Compound; Space group; Case; Functional; Remark; Result
Ru; P63/mmc; P migration by the interstitial mechanism; r2SCAN+rVV10 on rescaled r2SCAN geometries; "not checked against measurements; the small cell strains the interstitial, raising its energy; the small cell strains the saddle, raising its energy"; "migration barrier for diffusion along [001] (without zero-point energy) 0.93 eV; migration barrier for diffusion along [001] (with zero-point energy from r2SCAN) 0.92 eV"
fluorinated β-Ga2O3(010), with 11.6 F per nm²; -; reaction Ga* + 3 F* + 3 Hacac(g) → Ga vacancy + Ga(acac)3(g) + 3 HF(g) at a top Ga atom (originally bonded to 3 F and 2 O), 1.37 nm² cell; ωB97M-V//r2SCAN+rVV10; "r2SCAN+rVV10 missed its lab check on which materials etch; the surface is metastable, as it has a lower form"; overall reaction energy per atom removed 3.53 eV
Si–O bond cleavage in Si(OSiH₃)F₂-OSiH₃ (a cluster model of SiO₂) by HF₂⁻ in aqueous solution; -; 3 further explicit waters, etchant at 1 mol/L, associative path; PBE0-D3(BJ)/SMD//B3LYP-D4; this method missed its lab check; Gibbs energy of the product complex relative to the separated reactants (25 °C) 2.8 kJ/mol
gas-phase DI process e⁻ + Mo(C₆H₆)(CO) → 2e⁻ + Mo(C₆H₆)⁺ + CO; -; -; B2GP-PLYP-D3(BJ)//ωB97X-D3(BJ); not checked against measurements; thermochemical threshold energy at 0 K 8.10 eV